DFT results

HISS predicts that an N vacancy near the interface of SiO2 on the polar faces of Al0.25Ga0.75N (3.2 Å into the Al0.25Ga0.75N from interface 2, the N face, (000-1), of Al0.25Ga0.75N against SiO2, at a site bonded to 2 Al + 2 Ga) (remark: one site in one model; includes a wider rearrangement of the stack; not converged with the cell's size; the same calculation in HSE06 missed its lab check) has a transition level above valence band of Al0.25Ga0.75N (+2/+1) of 1.75 eV, a transition level above valence band of Al0.25Ga0.75N (+1/0) of 4.10 eV and a transition level above valence band of Al0.25Ga0.75N (0/-1) of 4.27 eV.
GGA-PBEsol gives the band of the C-C stretch of CH3 bonded to C (one mode per cell) at the reacting site after the step O-H* + ZnEt2 → O-ZnEt* + C2H6 on hydroxylated monoclinic HfO2(-111), with 2.3 terminal OH and 2.3 bridging OH per nm² (1.3 nm² cell) (remark: the product may have lower forms) a mean length of the stretching bonds of 1.530 Å.
transition-state theory on rev-vdW-DF2//r2SCAN+rVV10 predicts that the reaction O-H* + TiCl4 → O-TiCl3* + HCl (first ligand exchange) on OH/H-terminated AlN(10-10) (one OH per surface Al, one H per surface N) (0.93 nm² cell) (remark: r2SCAN+rVV10 missed its lab check on barriers; a higher saddle may lie on the way; other bonds change too) has a log10 of the rate of crossing the barrier in s⁻¹ (from the gas at 1 Torr, per free site, 400 °C) of 4.1, a log10 of the rate constant of crossing the barrier in s⁻¹ (from the adsorbed state, 100 °C) of 1.3, a log10 of the rate constant of crossing the barrier in s⁻¹ (from the adsorbed state, 200 °C) of 3.7, a log10 of the rate constant of crossing the barrier in s⁻¹ (from the adsorbed state, 300 °C) of 5.2 and a log10 of the rate constant of crossing the barrier in s⁻¹ (from the adsorbed state, 400 °C) of 6.3.
HSE gives La5Cu4As4O4Cl2 (I4/mmm) (r2SCAN structure) a ballistic conductance per area (across the (001) plane) of 0.000291 ×10¹⁵ S/m², a ballistic conductance per area (across the (100) plane) of 0.156 ×10¹⁵ S/m², a ballistic conductance per area (across the (110) plane) of 0.137 ×10¹⁵ S/m², a ballistic conductance per area (across the (101) plane) of 0.155 ×10¹⁵ S/m² and a ballistic conductance per area (across the (111) plane) of 0.136 ×10¹⁵ S/m².
r2SCAN+rVV10 gives a single Zr adatom on Al(111) a distance to the nearest Al atom (at the easiest hop's saddle) of 2.57 Å, a height above the clean surface's outermost atom (at the easiest hop's saddle) of 1.90 Å and a magnitude of its Hirshfeld spin moment (at the easiest hop's saddle) of 0.87 μB.
HSE06 on r2SCAN geometries predicts that an O atom (bonded to 2 Ga and 1 Zn; 3.32 Å from the defect) at interstitial H (charge +1; as a hydroxyl; nearest metals Ga at 2.3 Å, Ga at 2.4 Å, Ga at 2.5 Å, Ga at 2.6 Å and Ga at 3.4 Å) in amorphous gallium-zinc oxide (5:1 Ga:Zn) (remark: such values missed their lab check; a learned potential made the glass; includes a lasting rearrangement of the glass) has a quadrupole coupling C_Q of ¹⁷O of 5.44 MHz.
HSE06 on r2SCAN geometries predicts that an O atom (bonded to 1 Ga and 2 Zn; to 1 In, 1 Ga and 2 Zn without the defect; 3.80 Å from the defect) at an O vacancy holding one H (charge -1; as H on metal; the missing O was bonded to 2 In, 1 Ga and 1 Zn; nearest metals Ga at 2.1 Å, In at 2.2 Å, Zn at 2.2 Å, In at 2.4 Å and Zn at 3.2 Å) in amorphous In-Ga-Zn oxide (In:Ga:Zn = 1:3:2) (remark: such values missed their lab check; a learned potential made the glass; it may ionize in a larger cell; metals trap two of the electrons, and in HSE06 such forms are almost never as stable as charge +1) has a quadrupole coupling C_Q of ¹⁷O of 2.23 MHz.
r²SCAN predicts that the H_{i}–Mn_{Ga} center in wurtzite gallium nitride (P6_3mc, #186) (net spin 3 μB at charge +2 and 4 μB at charge +1) (remark: the pair isn't bound at some charges; this method missed its lab check) has a transition level above valence band (+2/+1) of 0.15 eV and a transition level below conduction band (+2/+1) of 2.22 eV.
DFT-LDA gives an SnS-type monolayer of PbGeSe2 (Ge and Se above, Pb and Se below) (relaxed from a polar start) (remark: not checked against measurements) a lattice constant along the armchair axis of 4.283 Å, a lattice constant along the zigzag axis of 4.082 Å, a thickness between its outer atomic planes of 2.74 Å, a polar displacement of the metals along the armchair axis of 0.263 Å, an in-plane 2D polarization of 238 pC/m and an electrostatic potential step (vacuum above minus below) of -0.915 V.
r2SCAN + T-matrix and Boltzmann transport gives Se_{N} in beta-silicon nitride (P6_3/m, #176) (2c (on the threefold axis) N site, charge -1, no free-carrier scattering, 1e20 defects/cm³) (remark: this method missed its lab check on dopants that give free carriers; the defect's scattering is probably a little low; may not be converged in the phonon mesh; this method makes the pure crystal's conductivity far too high) a lattice thermal conductivity at 300 K (perpendicular to c) of 58.4 W/(m K) and a lattice thermal conductivity at 300 K (along c) of 105 W/(m K).
BEEF-vdW on rescaled rev-vdW-DF2 geometries gives outward diffusion of S at the Si-terminated IrSi(011) surface (axes b < a < c, 1.3 S atoms/nm², from its most stable site 2.15 to 4.3 Å deep to that up to 2.15 Å deep) (remark: not checked against measurements; a whole plane shifted sideways, so it may depend on the slab's size) an overall barrier (without zero-point energy) of 1.38 eV.
HSE06 on r2SCAN geometries gives an O atom (bonded to 1 In and 3 Zn; 3.56 Å from the defect) at interstitial H (charge -1; as a hydroxyl; nearest metals Ga at 2.4 Å, In at 2.6 Å, In at 2.7 Å, In at 2.7 Å and In at 3.2 Å) in amorphous In-Ga-Zn oxide (In:Ga:Zn = 10:1:1) (remark: such values missed their lab check; a learned potential made the glass; metals trap two of the electrons, and in HSE06 such forms are almost never as stable as charge +1; includes a lasting rearrangement of the glass) a quadrupole coupling C_Q of ¹⁷O of 2.13 MHz.
HSE06 on r2SCAN+rVV10 geometries predicts that polar orthorhombic (Pca21) Hf0.75Zr0.25O2 with Y on 12.5% of the cation sites and compensating vacancies on 3.12% of the O sites (stress-free, one quasi-random Hf21Zr7Y4O62 cell, uniform polarization reversal with the polar and spacer layers swapping roles) has a calculated band gap (at the transition state) of 5.4 eV.
r2SCAN on HSE06 geometries gives C on As's site next to a vacancy of As in zinc-blende GaAs (F-43m) (charge +1, spin 1/2, about Cs symmetry, nucleus: Ga with 3 As at 2.41 Å, 4.27 Å from the atom with the most spin, mean of 2 alike) (remark: this charge is never the stable one) a net spin on the atom (in its Voronoi cell) of 0.121 electrons.
HSE06 on r2SCAN+rVV10 geometries gives monoclinic (P21/c) Hf0.5Zr0.5O2 with Tb on 18.8% of the cation sites and compensating vacancies on 4.69% of the O sites (stress-free, one quasi-random Hf13Zr13Tb6O61 cell) (remark: not checked against measurements; 4f levels left out) a calculated band gap (counting any defect levels) of 5.2 eV.
r2SCAN with semicore states gives an O atom (bonded to 3 Ga at 1.85 to 1.93 Å) in amorphous indium-gallium oxide (1:5 In:Ga) (defect-free, quenched sample 6) (remark: such values missed their lab check; a learned potential made the glass) a quadrupole coupling C_Q of ¹⁷O of 5.50 MHz.
r2SCAN+rVV10 gives a parallel bilayer of MoSi2N4 in AbBcBbA BcCaCcB stacking (at -4% biaxial strain, sites lettered from the bottom, anions in capitals) (remark: not checked against measurements) an interlayer spacing between the facing atomic planes of 2.994 Å, an electrostatic potential step (vacuum above minus below) of 81.5 mV, an interlayer shear mode of rigid layers of 16.3 cm-1, an interlayer breathing mode of rigid layers of 33.2 cm-1, a mean electrostatic potential at the upper layer's atoms minus the lower's of 79.1 mV and an electron transfer from the lower layer to the upper of -1.59 ×10¹² cm⁻².
rev-vdW-DF2//r2SCAN+rVV10 predicts that GeH4 on an unsupported h-BN monolayer (coverage 0.74 per nm², intact) (remark: not checked against measurements) has an adsorption energy (negative if bound) of -0.19 eV.
r2SCAN+rVV10 with HSE06 band edges predicts that Ta_{Sb} in stibnite antimony trisulfide (Pnma, #62) (on the 4c site with 5 S neighbours at a mean 2.70 Å) (remark: a lower state may be missing; a charge may not be stable; a further charge may be stable) has a lowest stable charge of -2 e.
B3LYP-D4/C-PCM with no outer waters gives Fe(C3H2O4)2(H2O)2²⁻ (aq) (octahedral, quintet, ligand bound by 4 carboxyl O; ligand, in any protonation state: malonate) a O-H bond length of the most positive H of 0.970 Å, a zero-point energy of 407.7 kJ/mol and a coordination number of Fe of 6.
harmonic transition-state theory on RPBE//rev-vdW-DF2 predicts that the reaction Ni(iPr-amd)2* → Ni(CH3CH(CH3)NC(CH2)NCH(CH3)CH3)(iPr-amd)* + H* on Ni/Si-terminated NiSi(111) precovered with 2.6 H per nm² (1.54 nm² cell, iPr-amd: N,N'-diisopropylacetamidinate) (remark: the layer rearranges into a higher form than its reference, and a lower one may exist; the barrier may be far too high, as the path may not begin at the reactant's lowest pose; may be too fast, as any rise to the separated fragments isn't counted) has a log10 of the forward rate constant in s⁻¹ (200 °C) of -4.6, a log10 of the forward rate constant in s⁻¹ (300 °C) of -1.6 and a log10 of the forward rate constant in s⁻¹ (400 °C) of 0.6.
harmonic transition-state theory on RPBE//rev-vdW-DF2 predicts that the reaction Al(N(CH3)3)* → Al* + N(CH3)3* on Al/Cu-terminated θ-CuAl2(101) has a log10 of the forward rate constant in s⁻¹ (200 °C) of 7.2, a log10 of the forward rate constant in s⁻¹ (300 °C) of 8.3, a log10 of the forward rate constant in s⁻¹ (400 °C) of 9.0 and a log10 of the backward rate constant in s⁻¹ (300 °C, per site at unit coverages) of 10.9.
TASK on r2SCAN geometries gives ZnO (hexagonal, P63mc) with 6.25% Ge occupancy on the Zn site (2.6×10²¹ cm⁻³) (periodic array of neutral dopants, at the undoped r2SCAN lattice, site symmetry m, no spin-orbit coupling) (remark: not checked against measurements) a band velocity relative to the undoped band's (corrected for the array's band folding, conduction band, at the level that one electron per dopant would reach) of 0.86, a spectral weight kept by the unfolded band (conduction band, at the level that one electron per dopant would reach) of 66 %, a share of the band on Ge (conduction band, at the level that one electron per dopant would reach) of 6.1 % and a share of the band on the replaced atom before doping (conduction band, at the level that one electron per dopant would reach) of 2.7 %.
r2SCAN+rVV10 gives the ligand transfer F* + Al(C2H5)3 → C2H5* + AlF(C2H5)2, which hands C2H5 to a top La atom (originally bonded to 9 F) on LaF3(0001) (1.33 nm² cell) a C-La distance in the product between the atoms that were meant to bond of 3.60 Å.